Simulation summary

formula & case & theory & remark & result \\
\hline
Sc-terminated ScSi(010) slab with Ni substituted at one Sc site 4.8 Å below the surface & lattice parameters c < a < b & r2SCAN+rVV10 on rescaled rev-vdW-DF2 geometries & the same calculation in rev-vdW-DF2 missed its lab check on pure metals & substitutional formation energy referenced to ferromagnetic solid Ni and to solid Sc 2.56 eV \\
H in place of one Si atom 2.6 Å below the Si/Ti-terminated Ti5Si3(0001) surface & H sits at the side of the vacancy, whose formation is included & BEEF-vdW on rescaled rev-vdW-DF2 geometries & the same calculation in rev-vdW-DF2 missed its lab check on pure metals & substitutional formation energy of H on the Si site relative to ½ H$_2$(g) and bulk Si 2.71 eV; segregation energy E$_{seg}$ with respect to the same type of site at a depth of 5.1 Å (negative if this site is favoured) -0.39 eV \\
Zr in place of one Ti atom 4.5 Å below the Ti(0001) surface & - & RPBE on rescaled rev-vdW-DF2 geometries & the same calculation in rev-vdW-DF2 missed its lab check on pure metals; magnetic, but relaxed without spin & formation energy of substitutional Zr on the Ti site (referenced to the elemental solids) 0.18 eV \\
Ni-for-N substitution at one site 0.8 Å below the N-terminated epsilon-TaN(10$\bar{1}$1) surface & optimized geometry has Ni off its nominal site & r2SCAN+rVV10 on rescaled rev-vdW-DF2 geometries & the same calculation in rev-vdW-DF2 missed its lab check on pure metals & substitution energy (Ni taken from ferromagnetic solid Ni, N returned to gaseous NH3 minus 3/2 H2) 2.02 eV; segregation energy E$_{seg}$ with respect to the same type of site at a depth of 4.8 Å (negative if this site is favoured) -3.91 eV \\
substitutional Pd at the Co site 0.2 Å below the Al/Co-terminated CoAl(110) surface & - & rev-vdW-DF2 & this method missed its lab check on pure metals & energy to replace one cobalt atom with palladium, using solid palladium and ferromagnetic solid cobalt as reservoirs -1.17 eV; segregation energy E$_{seg}$ with respect to the same type of site at a depth of 4.1 Å (negative if this site is favoured) -1.01 eV \\
As substituting for one Zr atom at a depth of 4.3 Å in Si-terminated ZrSi$_2$(021) & lattice parameters c < a < b & r2SCAN+rVV10 on rescaled rev-vdW-DF2 geometries & the same calculation in rev-vdW-DF2 missed its lab check on pure metals & substitution energy of As for Zr (As referenced to gas-phase AsH$_3$ minus 3/2 H$_2$, Zr to solid Zr) 4.21 eV \\
single Nb dopant replacing a host atom 2.1 Å under the Ru(0001) surface & - & r2SCAN+rVV10 on rescaled rev-vdW-DF2 geometries & the same calculation in rev-vdW-DF2 missed its lab check on pure metals & formation energy of substitutional Nb on the Ru site (referenced to the elemental solids) -1.06 eV; segregation energy E$_{seg}$ with respect to the same type of site at a depth of 4.2 Å (negative if this site is favoured) -0.53 eV \\
Hf-for-Ta substitution in amorphous Ta$_{50}$C$_{25}$N$_{25}$ & averaged over sites & RPBE on r2SCAN geometries & not checked against measurements; a learned potential made the glass & E$_{sub}$ (vs. bulk Hf and bulk Ta) -0.50 eV \\
Mg substituting for one Al atom in the outermost atomic layer of Al-terminated NiAl(100) & - & r2SCAN+rVV10 on rescaled rev-vdW-DF2 geometries & the same calculation in rev-vdW-DF2 missed its lab check on pure metals; the clean slab may be magnetic & formation energy of substitutional Mg on the Al site (referenced to the elemental solids) -0.30 eV \\
Ir substituting for one Si atom in the outermost atomic layer of Si-terminated IrSi(011) & crystal axes b, a, c in order of increasing length & BEEF-vdW on rescaled rev-vdW-DF2 geometries & the same calculation in rev-vdW-DF2 missed its lab check on pure metals & formation energy of substitutional Ir on the Si site (referenced to the elemental solids) 2.43 eV \\
Hf in place of one Si atom 0.7 Å below the Si/Ti-terminated TiSi(210) surface & axes b < c < a & rev-vdW-DF2 & this method missed its lab check on pure metals & formation energy of substitutional Hf on the Si site (referenced to the elemental solids) 2.75 eV; segregation energy E$_{seg}$ with respect to the same type of site at a depth of 5.0 Å (negative if this site is favoured) -0.64 eV \\
TiN(100) surface with one N atom 4.3 Å below it replaced by Cu & - & BEEF-vdW on rescaled rev-vdW-DF2 geometries & the same calculation in rev-vdW-DF2 missed its lab check on pure metals; run without spin, though it may be magnetic & defect formation energy of substitutional Cu at N site, referenced to elemental solid Cu and gaseous NH$_3$ minus 3/2 H$_2$ 5.27 eV \\
V atom occupying an Ta site in amorphous Ir$_{45}$Ta$_{55}$ & averaged over sites & PBEsol on r2SCAN geometries & not checked against measurements; a learned potential made the glass; only 2 sites gave a value & E$_{sub}$ (vs. bulk V and bulk Ta) -0.22 eV \\
ferromagnetic Co(0001) surface with one top-plane Co atom replaced by Ir & - & r2SCAN+rVV10 on rescaled rev-vdW-DF2 geometries & the same calculation in rev-vdW-DF2 missed its lab check on pure metals & energy to replace one cobalt atom with iridium, using solid iridium and ferromagnetic solid cobalt as reservoirs -0.17 eV; segregation energy E$_{seg}$ with respect to the same type of site at a depth of 4.0 Å (negative if this site is favoured) -0.19 eV \\
Hf-substituted tetragonal MoSi$_2$(110) (one Mo site, 2.3 Å below the Mo/Si-terminated surface) & - & RPBE on rescaled rev-vdW-DF2 geometries & the same calculation in rev-vdW-DF2 missed its lab check on pure metals & formation energy of substitutional Hf on the Mo site (referenced to the elemental solids) 0.92 eV; segregation energy E$_{seg}$ with respect to the same type of site at a depth of 4.6 Å (negative if this site is favoured) -0.14 eV \\
Nb in place of one Rh atom 1.8 Å below the Rh(100) surface & - & r2SCAN+rVV10 on rescaled rev-vdW-DF2 geometries & the same calculation in rev-vdW-DF2 missed its lab check on pure metals & formation energy of substitutional Nb on the Rh site (referenced to the elemental solids) -2.31 eV; segregation energy E$_{seg}$ with respect to the same type of site at a depth of 3.7 Å (negative if this site is favoured) -0.56 eV \\